Formula & Symmetry & Case & Theory & Remark & Result \\
\hline
cristobalite-like germanium diselenide & I-42d & point defect Mo_i & DD-RSH-CAM & a lower state may be missing; this method missed its lab check on levels & zero-phonon line energy E_ZPL for capture of a hole by the defect with charge +1 1.55 eV; reorganization energy for hole capture by the q = +1 defect 0.21 eV; ⟨ħω⟩ (h⁺ capture, initial q = +1) 21 meV; S (Huang–Rhys, lower bound) for h⁺ capture at q = +1 9.9; classical NMP hole-capture barrier (initial charge state +1) 2.14 eV; free-to-bound emission peak (radiative hole capture, initial q = +1) 1.34 eV \\
ordered Hf0.5Zr0.5O2 & P2_1 & point defect Ag_Hf, an ordered alloy & HSE06 & - & zero-phonon line for electron capture in charge state -2 2.88 eV; Franck–Condon shift for electron capture at charge -2 1.02 eV; ⟨ħω⟩ (e⁻ capture, initial q = -2) 66 meV; HR factor S, lower limit (e⁻ capture, charge state -2) 15.6; classical CC-diagram barrier to nonradiative electron trapping by a defect of charge -2 0.84 eV; luminescence peak if a centre of charge -2 captures an electron radiatively 1.86 eV \\
wurtzite cadmium sulfide & - & point defect Bi_S & HSE06 & not checked against measurements & zero-phonon line energy E_ZPL for capture of a hole by the defect with charge -1 1.45 eV; reorganization energy for hole capture by the q = -1 defect 0.38 eV; ⟨ħω⟩ (h⁺ capture, initial q = -1) 22 meV; S (Huang–Rhys, lower bound) for h⁺ capture at q = -1 17.5; classical NMP hole-capture barrier (initial charge state -1) 0.74 eV; free-to-bound emission peak (radiative hole capture, initial q = -1) 1.07 eV \\
Si2CN4 & Aea2 & K on Si's site & r2SCAN with HSE06 band edges & an unsure finite-size correction & zero-phonon line for electron capture in charge state -2 2.90 eV; Franck–Condon shift for electron capture at charge -2 0.96 eV; ⟨ħω⟩ (e⁻ capture, initial q = -2) 100 meV; HR factor S, lower limit (e⁻ capture, charge state -2) 9.6; classical CC-diagram barrier to nonradiative electron trapping by a defect of charge -2 0.98 eV; photoluminescence linewidth at 300 K for recombination of a conduction-band electron with the defect in charge state -2 0.75 eV \\